r²SCAN gives Fe2Se3 (space group P-3m1) a net magnetic moment μ of 0.47 μB/atom.
r2SCAN+rVV10 gives Ga3Bi5 (space group P3m1) a net magnetic moment μ of 0.00 μB/atom.
r2SCAN+rVV10 predicts that RhGa3P2 (space group P3m1) has a net magnetic moment μ of 0.00 μB/atom.
r²SCAN gives SrTi2H6 (space group P-1) a net magnetic moment μ of 0.00 μB/atom.
r2SCAN+rVV10 gives mercury telluride (space group P-3m1) a net magnetic moment μ of 0.00 μB/atom.
r²SCAN predicts that VRu3Si2 (space group P4/nmm) has a net magnetic moment μ of 0.00 μB/atom.
r²SCAN predicts that BaLaO2 (space group P2/m) has a net magnetic moment μ of 0.00 μB/atom.
r²SCAN predicts that YPd4Au7 (space group P-1) has a net magnetic moment μ of 0.00 μB/atom.
r²SCAN predicts that Zn2BeO3 (space group P4_2/mnm) has a net magnetic moment μ of 0.00 μB/atom.
r²SCAN gives GaNbWO6 (space group P4/nmm) a net magnetic moment μ of 0.00 μB/atom.
r²SCAN predicts that YPtCu4 (space group F-43m) has a net magnetic moment μ of 0.00 μB/atom.
r²SCAN predicts that CuHfWS4 (space group Imm2) has a net magnetic moment μ of 0.00 μB/atom.
r²SCAN predicts that VOs2 (space group I4_1/amd) has a net magnetic moment μ of 0.00 μB/atom.
r²SCAN predicts that Hf3W2Tc4Zn (space group P4mm) has a net magnetic moment μ of 0.00 μB/atom.
HSE gives K3V2O6 (space group Cmmm) a net magnetic moment μ of 0.00 μB/atom.
r²SCAN predicts that TaMoO (space group P6_3/mmc) has a net magnetic moment μ of 0.00 μB/atom.
r²SCAN gives Ag2CrSi (space group P4mm) a net magnetic moment μ of 0.03 μB/atom.
r²SCAN predicts that NiPdSi (space group Pnma) has a net magnetic moment μ of 0.00 μB/atom.
r2SCAN+rVV10 gives IrV2O7 (space group C2/c) a net magnetic moment μ of 0.00 μB/atom.
r2SCANh gives Ti2ON2 (space group P1) a net magnetic moment μ of 0.00 μB/atom.
r²SCAN gives WMnIr2 (space group Pmm2) a net magnetic moment μ of 0.00 μB/atom.
r²SCAN predicts that ZnHfO3 (space group Imma) has a net magnetic moment μ of 0.00 μB/atom.
r²SCAN gives Al3NbO6 (space group P2_1/c) a net magnetic moment μ of 0.00 μB/atom.
r2SCAN+rVV10 gives SrIr2O5 (space group P-1) a net magnetic moment μ of 0.00 μB/atom.
r²SCAN gives Zn3Mo2N4 (space group P63mc) a net magnetic moment μ of 0.00 μB/atom.
r²SCAN gives TiTa2N3 (space group R-3m) a net magnetic moment μ of 0.00 μB/atom.
r2SCAN+rVV10 gives silver antimony selenide (space group R-3m) a net magnetic moment μ of 0.00 μB/atom.
r2SCAN+rVV10 gives Mg3Be4As4Se (space group R-3m) a net magnetic moment μ of 0.00 μB/atom.
r2SCAN+U+rVV10 gives CoSnWO6 (space group Pbcn) a net magnetic moment μ of 0.00 μB/atom.
r²SCAN gives MnZrNbN2 (space group P4/nmm) a net magnetic moment μ of 0.00 μB/atom.
r²SCAN predicts that SrNbVO6 (space group C2) has a net magnetic moment μ of 0.00 μB/atom.
r²SCAN gives Rb3Au4In (space group R3m) a net magnetic moment μ of 0.00 μB/atom.